Calculations on Ga at the Σ17 (530)[001] STGB in bcc Mo (0.87 nm² per solute atom) with r²SCAN (remark: not checked against measurements) yield a free-surface segregation energy from a substitutional site in bulk Mo (negative if bound) (solute at its most stable site on either fracture surface) of -1.80 eV.